Calculated properties

## zinc-blende GaAs (F-43m), (110) surface, 10.2 Å film
DFT-PBEsol results
conduction band minimum below the vacuum level: 4.0 eV
observed: electron affinity = 4.07 eV (single crystal, (110) face, photoelectric threshold minus gap)

## monoclinic Li3Al2GaO6 (No. 12)
MACE-MPA-0 (machine-learned potential) results
S-wave velocity of the polycrystalline material: 4.973 km/s
Debye temperature from elastic wave velocities: 801.8 K

## orthorhombic SnPb2Se2Te (No. 71)
PET-OMat-S (machine-learned potential) results
average volume per atom: 31 Å3/atom

## BaNa2S2 (P-3m1), P substituting for S, 1 in 12
DFT-PBE results
net spin magnetic moment per cell: 1 μB
highest spin moment of any atom: 0.642 μB

## Zr2Fe (I4/mcm), (101) surface, 6.3 Å film
DFT-r2SCAN results
electronic density of states near the Fermi level (within about 0.2 eV): 1.154 states/eV per atom

## rhombohedral ZnGeCSe(11-20) surface (No. 160), slab thickness = 5.3 Å
vdW-DF2 results
VBM depth below vacuum: 4.8 eV

## orthorhombic BaPbZr2O6 (No. 38)
HSE06@PBE results
calculated largest Eg near the Fermi energy: 5.114 eV
calculated HOMO-LUMO gap: 5.114 eV

## rhombohedral Hf2TiN3 (No. 155)
DFT-PBE results
remark: doubtful: it includes the strain energy of another functional's geometry
ΔE_mix vs. P-6m2 TiN and P-6m2 HfN: 9.124 meV/atom

## cubic ThAl2 (No. 227)
DFT-r2SCAN results
unit cell dimension a: 8.036 Å

## orthorhombic Ge2Si5 (No. 44), neutral point defect Si_i, 28-atom supercell, Si-rich conditions
DFT-PBEsol results
energy of formation: 3.2 eV

## C49 TiSi2 (No. 63), neutral point defect Si_Ti, 30-atom supercell, Si-rich conditions
optB88-vdW results
remark: doubtful: it includes the strain energy of another functional's geometry
energy of formation: 3.3 eV

## rhombohedral NaYbS2(11-20) surface (No. 166), slab thickness = 7.8 Å
LAK results
remark: 4f levels left out
conduction band minimum below the vacuum level: 2.3 eV